HSE12s gives the (11-20) surface of Co3Zn [P-6m2] (7.5 Å film) (remark: doubtful: the cells may be in different spin or electronic states, so their differences needn't come from the stated change) a WF of 4.2 eV.
PBEsol gives the (110) surface plane of cubic LiZrPtGa [F-43m, no. 216] (4.4 Å thick film) a WF of 3.3 eV.
r2SCAN predicts that the (110) surface plane of cubic GdCu [Pm-3m, no. 221] (9.7 Å thick film) has a WF of 3.1 eV.
r²SCAN+SOC predicts that the (110) surface plane of monoclinic Pd8AgGa2 [C2/m, no. 12] (11.4 Å thick film) has a WF of 4.6 eV.
r2SCAN gives the (100) surface plane of orthorhombic Ba3Al4 [Immm, no. 71] (11.4 Å thick film) a WF of 2.7 eV.
PBEsol predicts that the (11-20) surface plane of hexagonal SrNiCuSi [P-6m2, no. 187] (4.0 Å thick film) has a WF of 3.4 eV.
WC predicts that a (10-10) film of Ti2Sn (about 8 Å thick) has a WF of 4.2 eV.
BEEF-vdW gives the (110) surface plane of tetragonal Hf2NbGa [P4/mmm, no. 123] (12.1 Å thick film) a WF of 4.5 eV.